Q: What does r2SCAN+U give for BiO3V in P2_1/c?
A: The spacing between the uppermost valence band and the next one of like spin is 0.14 eV.

Q: What does r2SCAN+U give for CaMo(BO3)2 in C2/c?
A: The spacing between the uppermost valence band and the next one of like spin is 0.07 eV.

Task: estimate the r2SCAN+U+rVV10 result for Br4Cl2Cs2Mn in I4/mmm.
Answer: spacing between the uppermost valence band and the next one of like spin 0.32 eV

Q: What does r²SCAN give for AgCrS2 in R3m?
A: The spacing between the uppermost valence band and the next one of like spin is 0.00 eV.

Q: What does r²SCAN give for F6PbTc in C2/m?
A: The spacing between the uppermost valence band and the next one of like spin is 0.00 eV.

Q: What does r2SCAN+U give for Fr2WF7 in C2/c?
A: The spacing between the uppermost valence band and the next one of like spin is 0.00 eV and the energy spacing ΔE between the α- and β-spin valence-band tops is 2.44 eV.

Q: What does r2SCAN+rVV10 give for CeK2Se4Sn in P2/m?
A: The spacing between the uppermost valence band and the next one of like spin is 0.00 eV.

Task: estimate the r2SCAN+U result for Cr2HgO14P4 in P-1.
Answer: spacing between the uppermost valence band and the next one of like spin 0.30 eV

Task: estimate the r2SCAN+U result for NiO8Ru2Sr in C2/m.
Answer: spacing between the uppermost valence band and the next one of like spin 0.17 eV

Task: estimate the r2SCAN+U result for NiO12P4Zn in C2/c.
Answer: spacing between the uppermost valence band and the next one of like spin 0.02 eV

Task: estimate the r²SCAN result for Sr2HoRuO6 in P21/c.
Answer: spacing between the uppermost valence band and the next one of like spin 0.15 eV

Q: What does r2SCAN+U give for Rh2O3(II)-type ferric oxide in Pbcn?
A: The spacing between the uppermost valence band and the next one of like spin is 0.02 eV.

Task: estimate the r²SCAN result for Fr3CuF6 in P-1.
Answer: spacing between the uppermost valence band and the next one of like spin 0.00 eV

Q: What does r²SCAN give for SrCuVO4(OH) in P212121?
A: The spacing between the uppermost valence band and the next one of like spin is 0.06 eV.

Task: estimate the r2SCAN+rVV10 result for Cl7Cs3Pd2 in I4/mmm.
Answer: spacing between the uppermost valence band and the next one of like spin 0.00 eV

Q: What does r2SCAN+U give for ordered Ba0.75Sr0.25CoO3 in Pm?
A: The spacing between the uppermost valence band and the next one of like spin is 0.04 eV.

Q: What does r²SCAN give for Ag2GdO4Tm in P-3m1?
A: The spacing between the uppermost valence band and the next one of like spin is 0.00 eV.

Task: estimate the r²SCAN result for B7Mg3O13S in I-4c2.
Answer: spacing between the uppermost valence band and the next one of like spin 0.00 eV and energy spacing ΔE between the α- and β-spin valence-band tops 0.24 eV

Q: What does r²SCAN give for Gd3AgO6 in P-1?
A: The spacing between the uppermost valence band and the next one of like spin is 0.14 eV.

Q: What does r2SCAN+U give for FeNa2O4Tl in P2/m?
A: The spacing between the uppermost valence band and the next one of like spin is 0.02 eV.

Q: What does r2SCAN+U give for BrCeO3Ti in C2/m?
A: The spacing between the uppermost valence band and the next one of like spin is 0.00 eV and the energy spacing ΔE between the α- and β-spin valence-band tops is 2.57 eV.

Q: What does r2SCAN+U+rVV10 give for AlCl6CoRb in C2?
A: The spacing between the uppermost valence band and the next one of like spin is 0.02 eV.

Q: What does r2SCAN+U+rVV10 give for MgV6O5F19 in P1?
A: The spacing between the uppermost valence band and the next one of like spin is 0.70 eV.

Q: What does r2SCAN+U give for Rb2Ni2PoO6 in C2/m?
A: The spacing between the uppermost valence band and the next one of like spin is 0.00 eV.

Task: estimate the r2SCAN+U result for As2CrNaO7 in C2.
Answer: spacing between the uppermost valence band and the next one of like spin 0.01 eV

Q: What does r2SCAN+U+rVV10 give for Br5K3Mn in I4/mcm?
A: The spacing between the uppermost valence band and the next one of like spin is 0.08 eV.

Task: estimate the r²SCAN result for AmGeO in R-3m.
Answer: spacing between the uppermost valence band and the next one of like spin 0.00 eV

Q: What does r2SCAN+U give for CrMoNa2O4 in P2/m?
A: The spacing between the uppermost valence band and the next one of like spin is 0.11 eV.

Q: What does r2SCAN+U give for CuMnNa2O4 in P2/m?
A: The spacing between the uppermost valence band and the next one of like spin is 0.23 eV.

Q: What does r²SCAN give for CoIrRbS3 in P2_1/m?
A: The spacing between the uppermost valence band and the next one of like spin is 0.09 eV.

Task: estimate the r²SCAN result for CF2NaO3Yb in Pnma.
Answer: spacing between the uppermost valence band and the next one of like spin 0.00 eV and energy spacing ΔE between the α- and β-spin valence-band tops 0.14 eV

Q: What does r2SCAN+U give for FeKMgO8P2 in P2_1/c?
A: The spacing between the uppermost valence band and the next one of like spin is 0.00 eV.